Simulation summary

HSE06 on r2SCAN geometries run on a-InGaO (In:Ga = 1:1), Ga atom (bonded to 4 O; 3.76 Å from the defect) at an O vacancy with one H 3.0 Å away (charge +1; as H on metal; the missing O was bonded to 2 In and 2 Ga; the metals nearest to the vacant site are In at 2.2 Å, Ga at 2.4 Å, Ga at 2.4 Å, In at 2.8 Å and Ga at 3.4 Å) (remark: such values missed their lab check; a learned potential made the glass; the sign means little, as η is near 1) finished: ⁷¹Ga quadrupole coupling C_Q (eQV_zz/h) = 27.5 MHz